First-principles data

compound; symmetry; case; method; remark; surface energy [J/m2]; experimental value
CuPt-ordered InAlP2; R3m; (11-20) surface, 8.1 Å film; r2SCAN+SOC; doubtful: it includes the strain energy of another functional's geometry; 0.81; -
NiFe; R-3m; (11-20) surface, 7.4 Å film; PET-OMat-S (machine-learned potential); -; 2.34; -
zinc-blende GaBi; F-43m; (110) surface, 11.2 Å film; r2SCAN; doubtful: it includes the strain energy of another functional's geometry; 0.41; -
hexagonal La2O3(10-11) slab; -; 8.9 Å film; WC; doubtful: it includes the strain energy of another functional's geometry; 1.15; -
zinc-blende HgTe(110) slab; -; 13.8 Å film; PET-OMat-S (machine-learned potential); -; 0.10; -
Mo2N; R-3m; (10-11) surface, 7.4 Å film; WC; doubtful: it includes the strain energy of another functional's geometry; 2.68; -
chalcopyrite AgGaS2(110) slab; -; 8.2 Å film; MACE-MPA-0 (machine-learned potential); -; 0.35; -
NiCu2; C2/m; (100) surface, 11.4 Å film; LDA; doubtful: it includes the strain energy of another functional's geometry; 2.93; -
ordered Ga0.2Al0.8As(100) slab; I-4, No. 82; 18.0 Å film; MACE-MPA-0+D3(BJ) (machine-learned potential); -; 1.35; -
cristobalite-like GeSe2(110) slab; I-42d, No. 122; 10.2 Å film; LDA; doubtful: it includes the strain energy of another functional's geometry; 0.62; -
ordered Ni2Ge0.5Si0.5(100) slab; Pmn2_1, No. 31; 7.5 Å film; LDA; doubtful: it includes the strain energy of another functional's geometry; 2.26; -
CGe3(11-20) slab; P3m1, No. 156; 7.1 Å film; PBE+D3(BJ); doubtful: it includes the strain energy of another functional's geometry; 0.52; -
B1 INa(110) slab; -; 9.1 Å film; PBEsol; -; 0.22; -
ordered GeS0.5Te0.5(010) slab; Cm, No. 8; 8.1 Å film; PBE; -; 0.20; -
Al2Ti(010) slab; Cmmm, No. 65; 6.0 Å film; WC; doubtful: it includes the strain energy of another functional's geometry; 1.72; -
Cd2SeTe; P3m1; (11-20) surface, 9.1 Å film; RPBE; doubtful: it includes the strain energy of another functional's geometry; 0.09; -
ordered Ta0.5Nb0.5C(10-10) slab; R-3m, No. 166; 5.5 Å film; PET-MAD-S 1.6 (machine-learned potential); -; 3.55; -
B3 MgO(110) slab; -; 21.2 Å film; MACE-MPA-0 (machine-learned potential); -; 1.37; MgO (Fm-3m): surface energy 1.2 J/m² (experimental)
TlBiSeTe; R3m; (11-20) surface, 8.7 Å film; LDA; -; 0.43; -
FeNiPd(010) slab; Imm2, No. 44; 3.5 Å film; LDA; doubtful: it includes the strain energy of another functional's geometry; 2.60; -
Al2GaP3(11-20) slab; P3m1, No. 156; 9.6 Å film; PBEsol; doubtful: it includes the strain energy of another functional's geometry; 0.96; -
pyrite-type P2Pt(001) slab; Pa-3, No. 205; 8.5 Å film; SCAN; doubtful: it includes the strain energy of another functional's geometry; 1.77; -
GeSiW(001) slab; Cmcm, No. 63; 9.2 Å film; PET-OMat-S (machine-learned potential); -; 1.67; -
FeNiPt(11-20) slab; P3m1, No. 156; 4.0 Å film; r2SCAN; doubtful: it includes the strain energy of another functional's geometry; 2.09; -
Li2NbO6Sb(11-20) slab; R-3, No. 148; 5.1 Å film; PBEsol; -; 0.97; -
BiMn2Sb(11-20) slab; P-6m2, No. 187; 4.2 Å film; PBE; -; 0.61; -
BiKS2(11-20) slab; R-3m, No. 166; 12.3 Å film; LAK; doubtful: it includes the strain energy of another functional's geometry; 0.33; -
Co2Fe3Pd(100) slab; Cmmm, No. 65; 4.0 Å film; PBE; -; 1.90; -
AuCuSn2(10-10) slab; P-3m1, No. 164; 14.7 Å film; PBEsol; -; 0.83; -
Te8TiW(100) slab; P422, No. 89; 12.9 Å film; WC; doubtful: it includes the strain energy of another functional's geometry; 0.20; -
ordered Mg0.25Zn0.75O(11-20) slab; R3m, No. 160; 6.5 Å film; SevenNet-0 (machine-learned potential); -; 0.99; -
AlGaIn2Sb4(11-20) slab; R3m, No. 160; 6.8 Å film; revPBE; doubtful: it includes the strain energy of another functional's geometry; 0.37; -